Computed values

According to DFT (r2SCAN), a V$_{\mathrm{Pb}}^{×}$ center (site 2 of 4) in monoclinic ordered PbSnSe$_{0.25}$Te$_{1.75}$ (space group Cm, #8) (cell size N$_{atoms}$ = 48) has a mean outward relaxation of the nearest neighbours around the defect of 0.108 Å and a largest displacement of a host atom of 0.141 Å.

According to SCAN0, triclinic In$_{12}$Ga$_{3}$Si$_{2}$N$_{13}$ (space group P1, #1) (short dopant–dopant distance) (remark: doubtful: it includes the strain energy of another functional's geometry) has a pair interaction energy (negative = attractive) of -3.300 eV.